DFT results

Formula, Space group, Case, Method, Remark, Result
monoclinic HfO2, P21/c, "Se on O's site, on the O site with 3 Hf neighbours at a mean 2.08 Å, net spin 0 μB at charge +2 and 1 μB at charge +1", r2SCAN, it has rearranged away from the named sites; one charge is never the lowest (negative U); such energies were too low in their lab check, vertical photoluminescence energy for electron capture at charge +2 0.87 eV; vertical photoionization energy for electron emission from charge state +1 4.57 eV
wurtzite GaN, P63mc, "Si on Ga's site next to a vacancy of N, net spin 0 μB at charge +2 and 1 μB at charge +1", HSE06, the pair isn't bound at some charges; such energies were too low in their lab check, "vertical photoluminescence energy for electron capture at charge +2 0.26 eV; vertical photoionization energy for electron emission from charge state +1 1.58 eV; photon energy of vertical emission on hole capture at charge +1, if radiative 1.64 eV; Franck-Condon photoionization energy for hole release from charge +2 2.96 eV"
beta-Si3N4, P63/m, "interstitial C, net spin 1 μB at charge -1 and 0 μB at charge -2, in a metastable form at charge -2", DD-r²SCAN, such values missed their lab check, "vertical photoluminescence energy for electron capture at charge -1 1.47 eV; vertical photoionization energy for electron emission from charge state -2 4.37 eV; photon energy of vertical emission on hole capture at charge -2, if radiative 2.58 eV; Franck-Condon photoionization energy for hole release from charge -1 5.48 eV"
monoclinic ZrO2, P21/c, "Re on Zr's site, net spin 2 μB at charge -1 and 1 μB at charge -2, in a metastable form at charge -2", HISS, one charge is never the lowest (negative U); a lower electronic state was found; the host also self-traps holes; such values missed their lab check, "photon energy of vertical emission on hole capture at charge -2, if radiative 5.07 eV"
4H-carborundum, #186, "Ag_{i}, overall spin moment 1 μB when the defect charge is +2, 0 μB when it is +1, metastable arrangement when it is +1", r2SCAN, such energies were too low in their lab check, vertical photoluminescence energy for electron capture at charge +2 2.04 eV; vertical photoionization energy for electron emission from charge state +1 2.57 eV; Franck-Condon photoionization energy for hole release from charge +2 0.57 eV
diamond cubic elemental silicon, -, "Sc_{Si}, overall spin moment 0 μB when the defect charge is +1, 1 μB when it is 0, metastable arrangement when it is 0", HISS, it has rearranged away from the named sites; such values missed their lab check, "vertical photoluminescence energy for electron capture at charge +1 0.84 eV; vertical photoionization energy for electron emission from charge state 0 1.02 eV; photon energy of vertical emission on hole capture at charge 0, if radiative 0.40 eV; Franck-Condon photoionization energy for hole release from charge +1 0.58 eV"